Simulation summary

With MACE-MPA-0 (machine-learned potential), we obtain for FeRhCu₂ [I4̄m2] (remark: without LO-TO splitting) a highest zone-center phonon of 222 cm⁻¹.
Calculations on a zinc-on-aluminum substitution in HfAlC₂ [P4/mmm] (1-in-8 replacement) with GGA-PBEsol yield a substitution energy of 2.1 eV.
Calculations on a polonium-on-tellurium substitution (next to 4 Ag and 2 Sb) in Ag₃SbTe₄ [C2/m] (1-in-12 replacement) with r2SCAN+D3(BJ) yield a density of states within about 0.4 eV of the Fermi level of 0.414 states/eV per atom.
With HSE, we obtain for a copper-on-nickel substitution in FeNiAl₂ [P4/mmm] (1-in-8 replacement) a substitution energy of 0.8 eV.
Calculations on a sulfur-on-oxygen substitution (site 1 of 4) in CsB₂TaO₆ [Pmn2₁] (1-in-24 replacement) with HSE (remark: doubtful) yield a substitution energy of 3.3 eV.
With HSE12s, we obtain for a (101̄0) thin film of RhIn₂ (with a thickness of about 13 Å) a calculated band gap of 0.0 eV.
Calculations on NiSe₅SF₂ [P1] with PET-MAD-S 1.6 (machine-learned potential) (remark: doubtful: it includes the strain energy of another functional's geometry) yield an energy of mixing from NiS6F2 and NiSe6F2 in the P-1 structure of 9.049 meV/atom.
With HSE, we obtain for the (010) facet of BaPd₅Ga₂ [Immm] (slab thickness = 10.6 Å) a work function of 3.7 eV.